According to r2SCAN, Sc2ZnGa2 (C2/m) (remark: metallic, and in good metals electrons carry most of the heat) has a bulk over shear modulus of 1.50, a longitudinal sound speed of 5.61 km/s, a transverse sound speed of 3.33 km/s, a mean sound speed of 3.69 km/s, a Debye temperature of 417 K and a minimum lattice thermal conductivity of 0.98 W/(m K).

At the r2SCAN level, Ag5 Al6 Zn1 (C2/m, no. 12) (remark: metallic, and in good metals electrons carry most of the heat) shows a bulk over shear modulus of 3.50, a longitudinal sound speed of 4.58 km/s, a transverse sound speed of 2.08 km/s, a mean sound speed of 2.35 km/s, a Debye temperature of 276 K and a minimum lattice thermal conductivity of 0.76 W/(m K).

According to r2SCAN, Ni2 Pt1 Si1 (Fmmm, no. 69) (remark: metallic, and in good metals electrons carry most of the heat) has a bulk over shear modulus of 2.82, a longitudinal sound speed of 5.33 km/s, a transverse sound speed of 2.61 km/s, a mean sound speed of 2.94 km/s, a Debye temperature of 383 K and a minimum lattice thermal conductivity of 1.1 W/(m K).

At the r2SCAN+U level, Ge2 Mg1 O6 V1 (P2$_1$/c, no. 14) shows a bulk over shear modulus of 2.17, a longitudinal sound speed of 6.60 km/s, a transverse sound speed of 3.53 km/s, a mean sound speed of 3.94 km/s, a Debye temperature of 518 K and a minimum lattice thermal conductivity of 1.5 W/(m K).

At the r2SCAN+rVV10 level, Co1 Pd2 Te6 (P-31m, no. 162) (remark: metallic, and in good metals electrons carry most of the heat) shows a bulk over shear modulus of 2.08, a longitudinal sound speed of 3.56 km/s, a transverse sound speed of 1.93 km/s, a mean sound speed of 2.15 km/s, a Debye temperature of 223 K and a minimum lattice thermal conductivity of 0.50 W/(m K).

At the r2SCAN+U level, Ruddlesden-Popper Sr$_3$Fe$_2$O$_6$ shows a bulk over shear modulus of 2.02, a longitudinal sound speed of 6.27 km/s, a transverse sound speed of 3.42 km/s, a mean sound speed of 3.82 km/s, a Debye temperature of 474 K and a minimum lattice thermal conductivity of 1.3 W/(m K).

According to r2SCAN, Al9 Ga2 Zn1 (P4/mmm, no. 123) (remark: metallic, and in good metals electrons carry most of the heat) has a bulk over shear modulus of 2.64, a longitudinal sound speed of 5.74 km/s, a transverse sound speed of 2.88 km/s, a mean sound speed of 3.23 km/s, a Debye temperature of 382 K and a minimum lattice thermal conductivity of 1.0 W/(m K).

At the r2SCAN level, G-phase MnAl$_{12}$ (remark: metallic, and in good metals electrons carry most of the heat) shows a bulk over shear modulus of 1.26, a longitudinal sound speed of 7.45 km/s, a transverse sound speed of 4.63 km/s, a mean sound speed of 5.10 km/s, a Debye temperature of 604 K and a minimum lattice thermal conductivity of 1.5 W/(m K).

According to r2SCAN, La1 Pt1 (Pnma, no. 62) (remark: metallic, and in good metals electrons carry most of the heat) has a bulk over shear modulus of 3.84, a longitudinal sound speed of 3.32 km/s, a transverse sound speed of 1.46 km/s, a mean sound speed of 1.65 km/s, a Debye temperature of 167 K and a minimum lattice thermal conductivity of 0.40 W/(m K).

According to r2SCAN, Bi1 Pd8 Si2 (C2/m, no. 12) (remark: metallic, and in good metals electrons carry most of the heat) has a bulk over shear modulus of 3.45, a longitudinal sound speed of 4.37 km/s, a transverse sound speed of 2.00 km/s, a mean sound speed of 2.25 km/s, a Debye temperature of 268 K and a minimum lattice thermal conductivity of 0.74 W/(m K).

According to r2SCAN+rVV10, In2 S3 Te1 Zn1 (P2/m, no. 10) has a bulk over shear modulus of 2.05, a longitudinal sound speed of 3.55 km/s, a transverse sound speed of 1.93 km/s, a mean sound speed of 2.15 km/s, a Debye temperature of 218 K and a minimum lattice thermal conductivity of 0.48 W/(m K).

At the r2SCAN+rVV10 level, Bi5 In1 Sr2 (I4/mmm, no. 139) (remark: metallic, and in good metals electrons carry most of the heat) shows a bulk over shear modulus of 3.62, a longitudinal sound speed of 2.63 km/s, a transverse sound speed of 1.18 km/s, a mean sound speed of 1.33 km/s, a Debye temperature of 126 K and a minimum lattice thermal conductivity of 0.28 W/(m K).

According to r2SCAN, Mo8 Nb1 Ta2 (C2/m, no. 12) (remark: metallic, and in good metals electrons carry most of the heat) has a bulk over shear modulus of 2.31, a longitudinal sound speed of 5.91 km/s, a transverse sound speed of 3.10 km/s, a mean sound speed of 3.46 km/s, a Debye temperature of 407 K and a minimum lattice thermal conductivity of 1.1 W/(m K).

According to r2SCAN, Sn4 Y3 (Cmcm, no. 63) (remark: metallic, and in good metals electrons carry most of the heat) has a bulk over shear modulus of 1.70, a longitudinal sound speed of 4.29 km/s, a transverse sound speed of 2.46 km/s, a mean sound speed of 2.74 km/s, a Debye temperature of 270 K and a minimum lattice thermal conductivity of 0.56 W/(m K).

According to r2SCAN, As2 Hf3 Mo3 P1 (P-62m, no. 189) (remark: metallic, and in good metals electrons carry most of the heat) has a bulk over shear modulus of 1.74, a longitudinal sound speed of 5.60 km/s, a transverse sound speed of 3.19 km/s, a mean sound speed of 3.55 km/s, a Debye temperature of 416 K and a minimum lattice thermal conductivity of 1.0 W/(m K).

At the r2SCAN level, Au2 Ba1 Ga2 Mg2 (R-3m, no. 166) (remark: metallic, and in good metals electrons carry most of the heat) shows a bulk over shear modulus of 2.59, a longitudinal sound speed of 3.47 km/s, a transverse sound speed of 1.75 km/s, a mean sound speed of 1.96 km/s, a Debye temperature of 205 K and a minimum lattice thermal conductivity of 0.48 W/(m K).

At the r2SCAN level, Ag1 Au6 Ba12 (Im-3, no. 204) (remark: metallic, and in good metals electrons carry most of the heat) shows a bulk over shear modulus of 3.35, a longitudinal sound speed of 1.79 km/s, a transverse sound speed of 0.83 km/s, a mean sound speed of 0.93 km/s, a Debye temperature of 79 K and a minimum lattice thermal conductivity of 0.16 W/(m K).

At the r2SCAN level, Y3CuAu3 (Imm2) (remark: metallic, and in good metals electrons carry most of the heat) shows a bulk over shear modulus of 4.61, a longitudinal sound speed of 3.43 km/s, a transverse sound speed of 1.41 km/s, a mean sound speed of 1.59 km/s, a Debye temperature of 168 K and a minimum lattice thermal conductivity of 0.44 W/(m K).

At the r2SCAN+rVV10 level, Au1 Ga1 La2 Se5 (Cmc2$_1$, no. 36) shows a bulk over shear modulus of 2.71, a longitudinal sound speed of 3.49 km/s, a transverse sound speed of 1.74 km/s, a mean sound speed of 1.95 km/s, a Debye temperature of 198 K and a minimum lattice thermal conductivity of 0.45 W/(m K).

At the r2SCAN level, Ca1 La1 Rh4 Sn2 (P-6m2, no. 187) (remark: metallic, and in good metals electrons carry most of the heat) shows a bulk over shear modulus of 2.09, a longitudinal sound speed of 3.76 km/s, a transverse sound speed of 2.03 km/s, a mean sound speed of 2.27 km/s, a Debye temperature of 247 K and a minimum lattice thermal conductivity of 0.58 W/(m K).

At the r2SCAN level, Mn3 Zn1 (P4/mmm, no. 123) (remark: metallic, and in good metals electrons carry most of the heat) shows a bulk over shear modulus of 1.56, a longitudinal sound speed of 4.93 km/s, a transverse sound speed of 2.90 km/s, a mean sound speed of 3.21 km/s, a Debye temperature of 392 K and a minimum lattice thermal conductivity of 1.0 W/(m K).

At the r2SCAN level, Au1 Pd1 Zr2 (Pmc2$_1$, no. 26) (remark: metallic, and in good metals electrons carry most of the heat) shows a bulk over shear modulus of 3.90, a longitudinal sound speed of 4.34 km/s, a transverse sound speed of 1.90 km/s, a mean sound speed of 2.14 km/s, a Debye temperature of 236 K and a minimum lattice thermal conductivity of 0.62 W/(m K).

According to r2SCAN, Cu3 Ni1 Zn4 (P4/mmm, no. 123) (remark: metallic, and in good metals electrons carry most of the heat) has a bulk over shear modulus of 3.39, a longitudinal sound speed of 4.76 km/s, a transverse sound speed of 2.19 km/s, a mean sound speed of 2.47 km/s, a Debye temperature of 319 K and a minimum lattice thermal conductivity of 0.96 W/(m K).

At the r2SCAN level, Ga2 Rh1 V5 (P-4m2, no. 115) (remark: metallic, and in good metals electrons carry most of the heat) shows a bulk over shear modulus of 1.95, a longitudinal sound speed of 6.59 km/s, a transverse sound speed of 3.64 km/s, a mean sound speed of 4.05 km/s, a Debye temperature of 509 K and a minimum lattice thermal conductivity of 1.4 W/(m K).

According to r2SCAN, Co1 Ge1 Rh1 Ti1 (F-43m, no. 216) (remark: metallic, and in good metals electrons carry most of the heat) has a bulk over shear modulus of 2.82, a longitudinal sound speed of 5.82 km/s, a transverse sound speed of 2.85 km/s, a mean sound speed of 3.20 km/s, a Debye temperature of 401 K and a minimum lattice thermal conductivity of 1.1 W/(m K).

According to r2SCAN+rVV10, Au2 Ba1 Se4 Sn1 (I222, no. 23) has a bulk over shear modulus of 2.96, a longitudinal sound speed of 2.59 km/s, a transverse sound speed of 1.25 km/s, a mean sound speed of 1.41 km/s, a Debye temperature of 137 K and a minimum lattice thermal conductivity of 0.30 W/(m K).

According to r2SCAN, N1 Pt1 Ti1 V2 (P4/mmm, no. 123) (remark: metallic, and in good metals electrons carry most of the heat) has a bulk over shear modulus of 1.68, a longitudinal sound speed of 6.47 km/s, a transverse sound speed of 3.73 km/s, a mean sound speed of 4.14 km/s, a Debye temperature of 528 K and a minimum lattice thermal conductivity of 1.4 W/(m K).

At the r2SCAN level, Ag1 In3 Y2 (Pmm2, no. 25) (remark: metallic, and in good metals electrons carry most of the heat) shows a bulk over shear modulus of 1.68, a longitudinal sound speed of 4.16 km/s, a transverse sound speed of 2.40 km/s, a mean sound speed of 2.66 km/s, a Debye temperature of 273 K and a minimum lattice thermal conductivity of 0.59 W/(m K).

At the r2SCAN level, Al3 Au1 Hf4 (Pmm2, no. 25) (remark: metallic, and in good metals electrons carry most of the heat) shows a bulk over shear modulus of 1.83, a longitudinal sound speed of 4.57 km/s, a transverse sound speed of 2.57 km/s, a mean sound speed of 2.86 km/s, a Debye temperature of 319 K and a minimum lattice thermal conductivity of 0.76 W/(m K).

At the r2SCAN level, ordered Mg$_{0.125}$Cd$_{0.875}$O (P3m1, no. 156) shows a bulk over shear modulus of 5.59, a longitudinal sound speed of 4.59 km/s, a transverse sound speed of 1.75 km/s, a mean sound speed of 1.98 km/s, a Debye temperature of 236 K and a minimum lattice thermal conductivity of 0.72 W/(m K).

According to r2SCAN, As1 Cd1 P1 (I2$_1$2$_1$2$_1$, no. 24) has a bulk over shear modulus of 1.89, a longitudinal sound speed of 4.00 km/s, a transverse sound speed of 2.23 km/s, a mean sound speed of 2.48 km/s, a Debye temperature of 257 K and a minimum lattice thermal conductivity of 0.57 W/(m K).

At the r2SCAN level, Ag1 Ba2 Mg3 (R-3m, no. 166) (remark: metallic, and in good metals electrons carry most of the heat) shows a bulk over shear modulus of 2.47, a longitudinal sound speed of 3.12 km/s, a transverse sound speed of 1.60 km/s, a mean sound speed of 1.79 km/s, a Debye temperature of 168 K and a minimum lattice thermal conductivity of 0.35 W/(m K).